| Formula | Case | Theory | Remark | Energy of mixing from CrBr3 and CrCl3 as such sheets [meV/atom] |
|---|---|---|---|---|
| CrBr₂Cl | ultrathin sheet | PET-OMat-S (machine-learned potential) | doubtful: the cell and its end members may not have kept one structure | 2.055 |
| ordered CrBr₁.₅Cl₁.₅ | ultrathin sheet | HSEsol | doubtful: it includes the strain energy of another functional's geometry | 4.721 |